Computed values

## ZnGaAl2 (P4/mmm)
r2SCAN meta-GGA results
absorption of a small sphere in water (400 to 700 nm): 2.8 μm²/μm³
absorption of a small sphere in water (700 to 1350 nm): 1.1 μm²/μm³

## C18H9BF10N2 (P-1)
r²SCAN+rVV10 results
mean Bader basin volume (C): 8.8 Å³
mean Bader basin volume (H): 5.9 Å³
mean Bader basin volume (B): 2.2 Å³
mean Bader basin volume (N): 13.3 Å³
mean Bader basin volume (F): 14.9 Å³

## SrYSi3 (#63)
r2SCAN meta-GGA results
interband ε2 (3 eV): 12
interband ε2 (5 eV): 9.2

## MgTi2O4 (P21)
r²SCAN+U results
net moment: 0.00 μB per atom